Computed values

rev-vdW-DF2 predicts that the NiSi(010) slab with one Ga atom substituted at the Si site 1.6 Å below its Ni/Si-terminated surface (cell edges b₀ < a₀ < c₀) has a height of Ga above the clean surface's top atoms of -1.62 Å, a displacement of Ga from the lattice site of 0.08 Å, a distance from Ga to the nearest Ni of 2.36 Å, a distance from Ga to the nearest Si of 2.64 Å, a Bader charge of Ga of 0.42 e and a largest displacement of a host atom of 0.16 Å.